Relaxed structures from a DFT study of the reaction O-H* + AlCl3 → O-AlCl2* + HCl (first ligand exchange) on hydroxylated monoclinic ZrO2(-111), with 2.3 terminal OH, 2.3 bridging OH and 2.3 H2O per nm²

They can include metastable forms, forms that only their symmetry keeps from distorting, and reference structures, such as a clean host or a free molecule. Many lattices were held, and may come from another functional. Learned potentials proposed many of the starting structures, and made any amorphous part.

A slab (1 Al, 3 Cl, 24 H, 84 O and 36 Zr atoms), relaxed in r2SCAN+rVV10 with the first 54 atoms held:
148
Lattice="11.9703 0 0 -4.9808 11.1149 0 0 0 27.5" pbc="T T F"
H 5.86 0.413 6.001
H 0.212 4.119 6
H 6.529 7.819 6
H 2.756 1.686 6.136
H 9.077 5.382 6.142
H 3.428 9.094 6.138
O 3.111 2.58 6.241
H 2.304 3.185 6.204
O -2.541 6.278 6.242
H 8.622 6.88 6.203
O 3.781 9.988 6.242
H 2.974 10.592 6.203
O 6.649 0.411 6.551
O 0.999 4.117 6.552
O 7.317 7.815 6.551
H 7.423 2.475 6.791
H 1.771 6.178 6.792
H -3.879 9.885 6.791
O 7.936 3.178 7.227
O 2.284 6.882 7.227
O -3.366 10.587 7.227
O 10.723 0.509 7.805
O 5.073 4.215 7.805
O -0.578 7.92 7.805
O 4.259 0.51 7.94
O -1.391 4.214 7.941
O 4.928 7.92 7.941
Zr 9.599 2.321 8.351
Zr 3.822 2.596 8.441
Zr 3.948 6.026 8.35
Zr -1.828 6.301 8.441
Zr -1.702 9.731 8.35
Zr 4.492 10.006 8.441
O 8.315 0.715 8.514
O 2.665 4.42 8.515
O -2.986 8.125 8.513
Zr 6.312 0.16 8.612
O 1.773 2 8.566
Zr 0.662 3.864 8.612
O 8.094 5.704 8.568
Zr 6.982 7.569 8.612
O 2.442 9.41 8.565
Zr 0.514 0.441 8.912
Zr 6.834 4.146 8.912
Zr 1.183 7.85 8.912
O 5.869 2.146 9.228
O 0.219 5.851 9.228
O 6.539 9.556 9.228
O -0.573 2.288 9.497
O 5.747 5.994 9.497
O 0.096 9.698 9.497
O 8.567 3.174 9.825
O 2.917 6.88 9.825
O -2.733 10.584 9.825
O 3.783 2.922 10.48
O -1.875 6.606 10.484
O 4.455 10.322 10.503
O 6.685 0.199 10.886
O 1.026 3.901 10.869
O 7.351 7.646 10.887
O 6.53 4.044 11.048
O 0.23 0.327 11.056
O 0.888 7.753 11.055
Zr 5.528 2.05 11.392
Zr -0.123 5.743 11.39
Zr 6.173 9.462 11.398
O 4.239 0.457 11.577
O -1.402 4.162 11.633
O 4.904 7.866 11.582
Zr -0.259 2.348 11.663
Zr 6.058 6.074 11.683
Zr 0.408 9.77 11.685
Zr 8.583 3.567 11.837
Zr -2.689 10.999 11.839
O 9.742 1.727 11.858
O 4.115 5.439 11.917
Zr 2.939 7.27 11.854
O -1.575 9.16 11.875
Zr 8.47 0.149 12.094
Zr 2.823 3.847 12.065
Zr -2.821 7.545 12.054
O 1.785 1.874 12.436
O 8.088 5.581 12.407
O 2.464 9.278 12.438
O 7.318 2 12.593
O 1.66 5.703 12.585
O -3.988 9.421 12.69
O 4.512 2.891 12.975
O -1.095 6.689 12.965
O 5.274 10.342 13.031
O -0.243 2.697 13.691
O 6.132 6.665 13.715
O 0.458 10.231 13.695
O 8.947 3.645 13.968
O 3.262 7.31 13.998
O -2.351 11.089 14.009
O 8.118 0.094 14.239
O 2.478 3.782 14.216
O -3.201 7.432 14.209
Zr 1.516 1.789 14.592
O 6.495 3.925 14.559
Zr 7.843 5.457 14.56
Zr 2.18 9.185 14.563
Zr -3.544 9.43 14.744
Zr 7.673 2.096 14.83
Zr 2.012 5.755 14.833
O 0.023 5.176 14.908
O 0.912 7.602 14.899
O 0.301 0.163 14.978
Zr 4.53 3.352 15.01
Zr -1.127 7.012 15.008
Zr 5.19 10.83 15.073
O 5.724 1.515 15.16
Zr -1.265 3.609 15.17
Zr 5.042 7.249 15.283
O -1.586 9.076 15.34
Zr -0.594 11.057 15.269
O 9.742 1.692 15.482
O 4.059 5.431 15.525
O 4.021 9.109 15.503
O 3.271 1.784 15.679
O -2.367 5.406 15.676
O 6.56 8.963 15.709
O 6.693 6.115 16.213
O 1.088 10.054 16.235
O 0.421 2.772 16.258
H 0.937 3.469 16.704
O 7.693 2.844 16.776
O 1.678 5.498 16.909
H 7.212 6.551 16.91
H 0.864 9.419 16.927
O 5.298 3.618 17.131
H 6.243 3.239 17.161
H 5.451 4.577 17.181
H 0.429 6.379 17.246
O -0.394 6.985 17.198
O 5.377 10.714 17.215
H 8.275 2.424 17.416
O -1.53 10.8 17.372
H 2.454 5.549 17.478
Al 6.529 9.344 17.535
Cl -3.39 8.118 17.569
H -1.952 9.957 17.626
H 10.596 0.398 17.696
H 2.943 0.392 17.793
H -1.039 6.692 17.853
Cl 5.105 7.757 18.145
Cl -4.479 10.606 19.087

A slab (1 Al, 3 Cl, 24 H, 84 O and 36 Zr atoms), relaxed in r2SCAN+rVV10 with the first 54 atoms held:
148
Lattice="11.9703 0 0 -4.9808 11.1149 0 0 0 27.5" pbc="T T F"
H 5.86 0.413 6.001
H 0.212 4.119 6
H 6.529 7.819 6
H 2.756 1.686 6.136
H 9.077 5.382 6.142
H 3.428 9.094 6.138
O 3.111 2.58 6.241
H 2.304 3.185 6.204
O -2.541 6.278 6.242
H 8.622 6.88 6.203
O 3.781 9.988 6.242
H 2.974 10.592 6.203
O 6.649 0.411 6.551
O 0.999 4.117 6.552
O 7.317 7.815 6.551
H 7.423 2.475 6.791
H 1.771 6.178 6.792
H -3.879 9.885 6.791
O 7.936 3.178 7.227
O 2.284 6.882 7.227
O -3.366 10.587 7.227
O 10.723 0.509 7.805
O 5.073 4.215 7.805
O -0.578 7.92 7.805
O 4.259 0.51 7.94
O -1.391 4.214 7.941
O 4.928 7.92 7.941
Zr 9.599 2.321 8.351
Zr 3.822 2.596 8.441
Zr 3.948 6.026 8.35
Zr -1.828 6.301 8.441
Zr -1.702 9.731 8.35
Zr 4.492 10.006 8.441
O 8.315 0.715 8.514
O 2.665 4.42 8.515
O -2.986 8.125 8.513
Zr 6.312 0.16 8.612
O 1.773 2 8.566
Zr 0.662 3.864 8.612
O 8.094 5.704 8.568
Zr 6.982 7.569 8.612
O 2.442 9.41 8.565
Zr 0.514 0.441 8.912
Zr 6.834 4.146 8.912
Zr 1.183 7.85 8.912
O 5.869 2.146 9.228
O 0.219 5.851 9.228
O 6.539 9.556 9.228
O -0.573 2.288 9.497
O 5.747 5.994 9.497
O 0.096 9.698 9.497
O 8.567 3.174 9.825
O 2.917 6.88 9.825
O -2.733 10.584 9.825
O 3.785 2.93 10.485
O -1.87 6.624 10.488
O 4.456 10.324 10.501
O 6.687 0.202 10.876
O 1.029 3.904 10.875
O 7.349 7.635 10.88
O 0.89 7.75 11.05
O 0.224 0.331 11.054
O 6.535 4.049 11.052
Zr 5.523 2.047 11.393
Zr -0.129 5.749 11.394
Zr 6.186 9.458 11.403
O 4.236 0.456 11.568
O -1.404 4.165 11.62
O 4.907 7.863 11.595
Zr 0.412 9.767 11.647
Zr -0.258 2.351 11.665
Zr 6.063 6.073 11.69
Zr 8.585 3.574 11.836
Zr -2.706 10.983 11.841
O 9.746 1.732 11.868
O 4.113 5.436 11.924
Zr 2.943 7.264 11.853
O -1.561 9.16 11.88
Zr 8.473 0.151 12.086
Zr 2.821 3.843 12.076
Zr -2.83 7.564 12.07
O 1.783 1.868 12.44
O 8.105 5.594 12.414
O 2.459 9.274 12.435
O 7.319 2.006 12.591
O 1.662 5.705 12.599
O -3.995 9.413 12.661
O 4.507 2.877 12.985
O -1.093 6.692 12.977
O 5.245 10.335 13.028
O -0.232 2.738 13.69
O 6.146 6.636 13.72
O 0.476 10.265 13.654
O 8.959 3.655 13.969
O 3.27 7.326 14.011
O -2.354 11.058 13.994
O 8.11 0.103 14.234
O 2.477 3.766 14.238
O -3.163 7.48 14.245
Zr 1.513 1.776 14.588
O 6.499 3.925 14.562
Zr 7.851 5.468 14.562
Zr 2.19 9.199 14.559
Zr 7.684 2.111 14.826
Zr 2.025 5.753 14.847
Zr -3.542 9.459 14.836
O 0.257 0.18 14.866
O 0.034 5.189 14.944
O 0.916 7.621 14.897
Zr 4.536 3.338 15.02
Zr -1.107 7.025 15.017
Zr 5.181 10.821 15.059
O 5.748 1.516 15.17
Zr -1.262 3.616 15.174
Zr -0.561 11.044 15.165
Zr 5.032 7.267 15.272
O 9.739 1.693 15.491
O 4.067 5.407 15.514
O -1.557 9.129 15.479
O 3.969 9.152 15.546
O 6.45 8.923 15.593
O 3.278 1.711 15.681
O -2.355 5.425 15.678
O 6.764 6.192 16.187
O 0.411 2.74 16.269
O 1.02 10.047 16.252
H 0.938 3.417 16.729
O 7.709 2.922 16.762
H 0.725 9.295 16.787
O 1.694 5.561 16.923
O -3.672 9.505 17.008
H 6.269 3.279 17.15
O 5.287 3.574 17.145
H 7.149 6.275 17.071
O -0.412 7.008 17.219
O 5.62 10.782 17.242
H 5.321 4.533 17.277
H 0.417 6.413 17.271
H 8.267 2.494 17.418
H 2.464 5.632 17.498
Al 6.562 9.291 17.456
H 10.889 0.5 17.626
H -2.949 9.524 17.638
H -1.059 6.716 17.878
Cl 4.998 7.675 17.942
Cl 8.627 6.502 18.9
H 8.064 7.652 19.342
Cl 7.155 9.345 19.648

A slab (1 Al, 3 Cl, 24 H, 84 O and 36 Zr atoms), relaxed in r2SCAN+rVV10 with the first 54 atoms held:
148
Lattice="11.9703 0 0 -4.9808 11.1149 0 0 0 27.5" pbc="T T F"
H 5.86 0.413 6.001
H 0.212 4.119 6
H 6.529 7.819 6
H 2.756 1.686 6.136
H 9.077 5.382 6.142
H 3.428 9.094 6.138
O 3.111 2.58 6.241
H 2.304 3.185 6.204
O -2.541 6.278 6.242
H 8.622 6.88 6.203
O 3.781 9.988 6.242
H 2.974 10.592 6.203
O 6.649 0.411 6.551
O 0.999 4.117 6.552
O 7.317 7.815 6.551
H 7.423 2.475 6.791
H 1.771 6.178 6.792
H -3.879 9.885 6.791
O 7.936 3.178 7.227
O 2.284 6.882 7.227
O -3.366 10.587 7.227
O 10.723 0.509 7.805
O 5.073 4.215 7.805
O -0.578 7.92 7.805
O 4.259 0.51 7.94
O -1.391 4.214 7.941
O 4.928 7.92 7.941
Zr 9.599 2.321 8.351
Zr 3.822 2.596 8.441
Zr 3.948 6.026 8.35
Zr -1.828 6.301 8.441
Zr -1.702 9.731 8.35
Zr 4.492 10.006 8.441
O 8.315 0.715 8.514
O 2.665 4.42 8.515
O -2.986 8.125 8.513
Zr 6.312 0.16 8.611
O 1.773 2 8.565
Zr 0.662 3.865 8.612
O 8.094 5.705 8.568
Zr 6.982 7.569 8.611
O 2.442 9.41 8.565
Zr 0.514 0.441 8.912
Zr 6.833 4.146 8.912
Zr 1.183 7.851 8.911
O 5.869 2.146 9.228
O 0.219 5.851 9.228
O 6.539 9.556 9.228
O -0.573 2.288 9.497
O 5.747 5.994 9.497
O 0.096 9.698 9.497
O 8.567 3.174 9.825
O 2.917 6.88 9.825
O -2.733 10.584 9.825
O 3.783 2.938 10.485
O -1.865 6.633 10.488
O 4.463 10.327 10.497
O 6.686 0.204 10.87
O 1.033 3.911 10.874
O 7.351 7.634 10.883
O 0.224 0.334 11.052
O 6.535 4.054 11.051
O 0.888 7.747 11.052
Zr 5.519 2.053 11.389
Zr -0.126 5.746 11.394
Zr 6.195 9.455 11.392
O 4.238 0.455 11.552
O -1.409 4.162 11.585
O 4.909 7.866 11.592
Zr -0.258 2.357 11.662
Zr 6.06 6.075 11.699
Zr 0.413 9.765 11.651
Zr 8.585 3.58 11.836
Zr -2.699 10.994 11.836
O 9.753 1.733 11.886
O 4.112 5.441 11.929
Zr 2.942 7.269 11.856
O -1.553 9.154 11.904
Zr 8.464 0.157 12.068
Zr 2.817 3.85 12.084
Zr -2.826 7.554 12.071
O 1.783 1.874 12.434
O 8.099 5.595 12.419
O 2.46 9.28 12.425
O 7.32 2.011 12.578
O 1.662 5.708 12.612
O -3.987 9.42 12.647
O 4.502 2.882 12.98
O -1.116 6.626 12.987
O 5.249 10.326 13.023
O -0.194 2.821 13.676
O 6.14 6.646 13.736
O 0.484 10.291 13.651
O 8.976 3.654 13.968
O 3.286 7.339 14.019
O -2.334 11.085 13.984
O 8.126 0.105 14.199
O -3.163 7.488 14.246
O 2.473 3.772 14.256
O 6.515 3.93 14.547
Zr 1.535 1.789 14.587
Zr 7.855 5.472 14.571
Zr 2.195 9.214 14.56
O 0.238 0.181 14.791
Zr 7.693 2.107 14.811
O 0.881 7.635 14.763
Zr -3.504 9.494 14.795
Zr 2.031 5.79 14.858
Zr 4.546 3.333 15.016
Zr -1.105 7.037 15.019
Zr 5.205 10.815 15.004
O 5.755 1.542 15.149
O 0.084 5.181 15.091
Zr -1.251 3.612 15.176
Zr -0.525 11.042 15.19
Zr 5.024 7.245 15.301
O 9.75 1.661 15.456
O 4.073 5.384 15.502
O -1.553 9.122 15.454
O 4.017 9.172 15.535
O 6.544 8.883 15.635
O 3.299 1.705 15.678
O -2.354 5.425 15.673
O 6.735 6.138 16.218
O 1.105 10.118 16.178
O 0.356 2.621 16.262
O 7.747 2.886 16.753
H 0.115 1.905 16.869
O 1.956 6.342 16.913
O -3.568 9.987 16.94
H 6.29 3.262 17.145
O 5.325 3.589 17.134
H 7.146 6.355 17.07
H 1.315 9.676 17.056
H 5.409 4.552 17.228
O -0.502 7.048 17.222
H 0.422 6.652 17.299
H 8.317 2.45 17.394
Al 6.861 9.084 17.407
H -2.786 9.673 17.409
H 2.585 5.872 17.472
H 1.974 7.909 17.827
Cl 5.701 10.934 17.835
H -1.089 6.635 17.866
Cl 4.958 7.706 17.962
O 1.928 8.796 18.248
H 2.86 9.022 18.377
Cl 8.066 7.719 18.664

A slab (1 Al, 3 Cl, 24 H, 84 O and 36 Zr atoms), relaxed in r2SCAN+rVV10 with the first 54 atoms held:
148
Lattice="11.9703 0 0 -4.9808 11.1149 0 0 0 27.5" pbc="T T F"
H 5.86 0.413 6.001
H 0.212 4.119 6
H 6.529 7.819 6
H 2.756 1.686 6.136
H 9.077 5.382 6.142
H 3.428 9.094 6.138
O 3.111 2.58 6.241
H 2.304 3.185 6.204
O -2.541 6.278 6.242
H 8.622 6.88 6.203
O 3.781 9.988 6.242
H 2.974 10.592 6.203
O 6.649 0.411 6.551
O 0.999 4.117 6.552
O 7.317 7.815 6.551
H 7.423 2.475 6.791
H 1.771 6.178 6.792
H -3.879 9.885 6.791
O 7.936 3.178 7.227
O 2.284 6.882 7.227
O -3.366 10.587 7.227
O 10.723 0.509 7.805
O 5.073 4.215 7.805
O -0.578 7.92 7.805
O 4.259 0.51 7.94
O -1.391 4.214 7.941
O 4.928 7.92 7.941
Zr 9.599 2.321 8.351
Zr 3.822 2.596 8.441
Zr 3.948 6.026 8.35
Zr -1.828 6.301 8.441
Zr -1.702 9.731 8.35
Zr 4.492 10.006 8.441
O 8.315 0.715 8.514
O 2.665 4.42 8.515
O -2.986 8.125 8.513
Zr 6.312 0.16 8.611
O 1.773 2 8.565
Zr 0.662 3.865 8.612
O 8.094 5.705 8.568
Zr 6.982 7.569 8.611
O 2.442 9.41 8.565
Zr 0.514 0.441 8.912
Zr 6.833 4.146 8.912
Zr 1.183 7.851 8.911
O 5.869 2.146 9.228
O 0.219 5.851 9.228
O 6.539 9.556 9.228
O -0.573 2.288 9.497
O 5.747 5.994 9.497
O 0.096 9.698 9.497
O 8.567 3.174 9.825
O 2.917 6.88 9.825
O -2.733 10.584 9.825
O 3.783 2.912 10.486
O -1.87 6.616 10.493
O 4.451 10.334 10.489
O 6.681 0.201 10.876
O 1.03 3.924 10.884
O 7.35 7.614 10.876
O 6.54 4.043 11.05
O 0.216 0.34 11.052
O 0.892 7.746 11.051
Zr 5.529 2.041 11.394
Zr -0.136 5.75 11.387
Zr 6.192 9.461 11.397
O 4.245 0.456 11.613
O -1.409 4.161 11.609
O 4.911 7.865 11.584
Zr -0.258 2.36 11.689
Zr 6.061 6.059 11.658
Zr 0.41 9.765 11.666
Zr 2.949 7.288 11.835
Zr -2.713 10.977 11.841
O 9.755 1.733 11.9
Zr 8.594 3.561 11.853
O 4.091 5.449 11.882
O -1.555 9.143 11.87
Zr 8.471 0.144 12.082
Zr 2.83 3.847 12.066
Zr -2.838 7.569 12.077
O 1.787 1.872 12.423
O 8.101 5.575 12.432
O 2.449 9.285 12.439
O 7.32 2 12.603
O 1.663 5.721 12.637
O -3.985 9.415 12.6
O 4.545 2.949 12.976
O -1.093 6.648 12.991
O 5.188 10.308 12.995
O -0.205 2.836 13.715
O 6.098 6.531 13.685
O 0.445 10.186 13.695
O 8.954 3.652 14.018
O 3.296 7.366 13.984
O -2.342 11.048 13.989
O 2.474 3.764 14.225
O -3.186 7.495 14.227
O 8.12 0.066 14.251
O 0.202 0.202 14.638
Zr 1.518 1.757 14.565
Zr 7.829 5.483 14.559
Zr 2.189 9.197 14.586
O 6.547 3.915 14.746
Zr 2.049 5.77 14.773
O 0.914 7.622 14.849
Zr 7.693 2.064 14.859
Zr -3.603 9.493 14.856
O 5.695 1.489 15.048
Zr 4.525 3.32 15.016
Zr -1.113 7.048 15.004
Zr 5.206 10.749 15.035
O 0.114 5.198 15.197
Zr 5.064 7.322 15.191
O 6.411 8.898 15.185
Zr -0.593 11.02 15.193
Zr -1.253 3.616 15.255
O 9.74 1.696 15.497
O 4.022 5.404 15.513
O -1.539 9.062 15.506
O -2.381 5.468 15.645
O 3.277 1.722 15.684
O 3.946 9.119 15.688
O 0.408 2.534 16.243
O 6.643 6.265 16.269
O 1.067 10.103 16.289
O -3.612 10.199 16.822
H 1.595 10.736 16.798
O 7.431 2.114 16.928
H 0.845 2.878 17.027
O 1.993 6.322 17.009
H 7.182 6.659 16.976
H 11.053 0.827 17.233
H 6.122 2.954 17.238
O 5.284 3.528 17.166
H 5.618 4.442 17.167
H 6.926 10.624 17.175
O 5.965 10.981 17.16
H 1.086 6.573 17.308
O -0.598 7.052 17.277
H -0.504 8.004 17.441
H 8.207 2.191 17.492
H -3.111 9.715 17.486
H 2.466 5.874 17.717
Cl -1.531 4.01 18.106
Al -1.487 6.158 18.541
Cl 8.548 7.058 18.709
Cl -0.332 6.37 20.298

A slab (1 Al, 3 Cl, 24 H, 84 O and 36 Zr atoms), relaxed in r2SCAN+rVV10 with the first 54 atoms held:
148
Lattice="11.9703 0 0 -4.9808 11.1149 0 0 0 27.5" pbc="T T F"
H 5.86 0.413 6.001
H 0.212 4.119 6
H 6.529 7.819 6
H 2.756 1.686 6.136
H 9.077 5.382 6.142
H 3.428 9.094 6.138
O 3.111 2.58 6.241
H 2.304 3.185 6.204
O -2.541 6.278 6.242
H 8.622 6.88 6.203
O 3.781 9.988 6.242
H 2.974 10.592 6.203
O 6.649 0.411 6.551
O 0.999 4.117 6.552
O 7.317 7.815 6.551
H 7.423 2.475 6.791
H 1.771 6.178 6.792
H -3.879 9.885 6.791
O 7.936 3.178 7.227
O 2.284 6.882 7.227
O -3.366 10.587 7.227
O 10.723 0.509 7.805
O 5.073 4.215 7.805
O -0.578 7.92 7.805
O 4.259 0.51 7.94
O -1.391 4.214 7.941
O 4.928 7.92 7.941
Zr 9.599 2.321 8.351
Zr 3.822 2.596 8.441
Zr 3.948 6.026 8.35
Zr -1.828 6.301 8.441
Zr -1.702 9.731 8.35
Zr 4.492 10.006 8.441
O 8.315 0.715 8.514
O 2.665 4.42 8.515
O -2.986 8.125 8.513
Zr 6.312 0.16 8.611
O 1.773 2 8.565
Zr 0.662 3.865 8.612
O 8.094 5.705 8.568
Zr 6.982 7.569 8.611
O 2.442 9.41 8.565
Zr 0.514 0.441 8.912
Zr 6.833 4.146 8.912
Zr 1.183 7.851 8.911
O 5.869 2.146 9.228
O 0.219 5.851 9.228
O 6.539 9.556 9.228
O -0.573 2.288 9.497
O 5.747 5.994 9.497
O 0.096 9.698 9.497
O 8.567 3.174 9.825
O 2.917 6.88 9.825
O -2.733 10.584 9.825
O 3.786 2.923 10.486
O -1.857 6.646 10.483
O 4.461 10.344 10.495
O 6.688 0.206 10.876
O 1.037 3.922 10.872
O 7.354 7.637 10.886
O 0.223 0.343 11.045
O 6.535 4.055 11.057
O 0.888 7.748 11.056
Zr 5.531 2.049 11.389
Zr -0.127 5.742 11.383
Zr 6.195 9.467 11.379
O -1.421 4.16 11.527
O 4.246 0.445 11.556
O 4.915 7.876 11.559
Zr -0.269 2.365 11.657
Zr 6.046 6.087 11.73
Zr 0.422 9.758 11.68
Zr 8.582 3.594 11.842
Zr 2.95 7.303 11.842
Zr -2.693 11.005 11.83
O 9.756 1.745 11.927
O 4.107 5.441 11.918
O -1.542 9.144 11.944
Zr 8.453 0.154 12.086
Zr 2.829 3.845 12.071
Zr -2.834 7.549 12.058
O 1.77 1.881 12.423
O 8.073 5.609 12.433
O 2.471 9.297 12.438
O 7.322 2.016 12.592
O 1.673 5.709 12.615
O -3.982 9.438 12.63
O 4.51 2.861 12.989
O -1.172 6.527 12.981
O 5.246 10.343 13
O -0.165 2.949 13.663
O 0.531 10.326 13.677
O 6.097 6.646 13.782
O 3.356 7.366 13.929
O 2.669 0 13.969
O 8.983 3.7 13.974
O 8.13 0.116 14.231
O 2.477 3.783 14.229
O -3.166 7.508 14.228
O 0.81 7.662 14.437
Zr 1.55 1.825 14.574
O 6.521 3.931 14.556
Zr 7.827 5.508 14.589
Zr 2.22 9.142 14.624
O 0.244 0.225 14.696
Zr 7.716 2.129 14.815
Zr 2.049 5.831 14.753
Zr -3.508 9.518 14.751
Zr 4.557 3.341 15.02
Zr -1.091 7.065 14.968
Zr 5.232 10.868 14.958
O 5.796 1.521 15.239
Zr -1.23 3.661 15.178
Zr -0.523 11.065 15.166
O 0.172 5.272 15.284
O 9.775 1.725 15.439
Zr 4.941 7.258 15.395
O -1.561 9.141 15.423
O 4.06 5.339 15.476
O 4.105 9.244 15.503
O 6.597 8.927 15.65
O 3.309 1.724 15.666
O -2.327 5.471 15.66
O 0.366 2.627 16.24
O 6.689 6.153 16.26
O 2.611 7.322 16.26
O 0.976 9.923 16.277
H 0.123 1.912 16.849
O 7.78 2.929 16.757
O -3.531 10.181 16.877
H 0.089 8.382 17.019
H 1.548 10.185 17.043
H 7.135 6.405 17.083
H 6.303 3.282 17.157
O 5.333 3.582 17.151
H 2.393 7.293 17.196
O -0.313 7.494 17.168
H 5.388 4.543 17.262
H -2.739 9.892 17.343
H 8.423 2.579 17.379
Al 6.949 9.21 17.386
H -1.057 7.631 17.775
Cl 5.813 11.096 17.829
Cl 5.102 7.91 18.083
H 3.423 9.578 18.072
O 2.667 10.148 18.3
Cl 8.288 7.841 18.531
H 3.076 10.944 18.654

A slab (1 Al, 3 Cl, 24 H, 84 O and 36 Zr atoms), relaxed in r2SCAN+rVV10 with the first 54 atoms held:
148
Lattice="11.9703 0 0 -4.9808 11.1149 0 0 0 27.5" pbc="T T F"
H 5.86 0.413 6.001
H 0.212 4.119 6
H 6.529 7.819 6
H 2.756 1.686 6.136
H 9.077 5.382 6.142
H 3.428 9.094 6.138
O 3.111 2.58 6.241
H 2.304 3.185 6.204
O -2.541 6.278 6.242
H 8.622 6.88 6.203
O 3.781 9.988 6.242
H 2.974 10.592 6.203
O 6.649 0.411 6.551
O 0.999 4.117 6.552
O 7.317 7.815 6.551
H 7.423 2.475 6.791
H 1.771 6.178 6.792
H -3.879 9.885 6.791
O 7.936 3.178 7.227
O 2.284 6.882 7.227
O -3.366 10.587 7.227
O 10.723 0.509 7.805
O 5.073 4.215 7.805
O -0.578 7.92 7.805
O 4.259 0.51 7.94
O -1.391 4.214 7.941
O 4.928 7.92 7.941
Zr 9.599 2.321 8.351
Zr 3.822 2.596 8.441
Zr 3.948 6.026 8.35
Zr -1.828 6.301 8.441
Zr -1.702 9.731 8.35
Zr 4.492 10.006 8.441
O 8.315 0.715 8.514
O 2.665 4.42 8.515
O -2.986 8.125 8.513
Zr 6.312 0.16 8.612
O 1.773 2 8.566
Zr 0.662 3.864 8.612
O 8.094 5.704 8.568
Zr 6.982 7.569 8.612
O 2.442 9.41 8.565
Zr 0.514 0.441 8.912
Zr 6.834 4.146 8.912
Zr 1.183 7.85 8.912
O 5.869 2.146 9.228
O 0.219 5.851 9.228
O 6.539 9.556 9.228
O -0.573 2.288 9.497
O 5.747 5.994 9.497
O 0.096 9.698 9.497
O 8.567 3.174 9.825
O 2.917 6.88 9.825
O -2.733 10.584 9.825
O 3.77 2.895 10.494
O -1.878 6.605 10.484
O 4.438 10.292 10.489
O 6.682 0.189 10.885
O 1.029 3.903 10.882
O 7.332 7.613 10.88
O 0.224 0.343 11.048
O 0.896 7.74 11.049
O 6.541 4.042 11.053
Zr 5.518 2.04 11.387
Zr -0.131 5.753 11.4
Zr 6.188 9.451 11.397
O 4.255 0.452 11.642
O -1.406 4.166 11.631
Zr -0.258 2.349 11.657
Zr 6.059 6.063 11.703
O 4.917 7.86 11.689
Zr 0.415 9.745 11.662
O 9.73 1.737 11.844
Zr 8.589 3.576 11.828
O 4.092 5.425 11.843
O -1.559 9.156 11.838
Zr -2.71 10.975 11.841
Zr 2.946 7.23 11.865
Zr 8.478 0.14 12.067
Zr 2.819 3.852 12.088
Zr -2.833 7.573 12.064
O 8.096 5.586 12.433
O 1.797 1.874 12.457
O 2.473 9.226 12.473
O 7.307 2.01 12.62
O 1.668 5.699 12.62
O -3.99 9.418 12.595
O 4.573 2.961 12.978
O -1.091 6.713 12.958
O 5.225 10.395 12.97
O -0.245 2.734 13.676
O 0.439 10.119 13.691
O 6.032 6.381 13.762
O 8.908 3.627 13.964
O -2.374 11.013 13.989
O 3.313 7.221 14.133
O 8.111 0.068 14.21
O -3.181 7.478 14.211
O 2.528 3.786 14.271
Zr 1.492 1.753 14.583
Zr 7.811 5.473 14.57
Zr 2.179 9.136 14.59
O 0.211 0.23 14.752
Zr 7.68 2.044 14.788
O 0.012 5.177 14.877
Zr 1.989 5.718 14.947
O 0.913 7.58 14.896
Zr -3.612 9.47 14.861
O 5.712 1.419 15.023
Zr 4.548 3.223 15.025
O 6.579 3.857 14.987
Zr -1.153 7.012 15.007
O 6.354 8.94 15.038
Zr 5.178 10.774 15.011
Zr -1.279 3.61 15.143
Zr -0.61 10.946 15.172
Zr 5.099 7.391 15.335
O -1.559 9.055 15.501
O 9.647 1.73 15.558
O 3.935 9.201 15.633
O 3.267 1.644 15.671
O -2.374 5.384 15.662
O 4.183 5.217 15.903
O 6.906 6.519 16.157
O 0.372 2.72 16.255
O 1.051 10.045 16.286
H 0.868 3.393 16.755
H 1.594 10.632 16.829
O 1.509 5.491 16.93
O -3.711 9.998 16.861
O 7.323 1.945 17.06
H 7.075 6.275 17.087
O 4.966 3.132 17.223
H 0.273 6.39 17.247
O -0.524 7.026 17.199
H 6.827 10.504 17.215
O 5.9 10.925 17.168
H 11.043 0.756 17.301
H 6.46 2.416 17.267
H -0.15 7.907 17.347
H -3.136 9.571 17.503
H 7.982 2.282 17.678
H 4.321 2.583 17.686
Al 4.725 4.941 17.664
H 2.081 5.398 17.712
Cl 4.495 7.284 17.87
Cl 6.715 4.956 18.664
Cl 3.233 4.481 19.2
